- Bi2Se2S [R3m]: r²SCAN+rVV10 shifted to the HSE06 gap refractive index perpendicular to the c axis at 589 nm 5.51, n (E ∥ c, λ = 589 nm) 4.93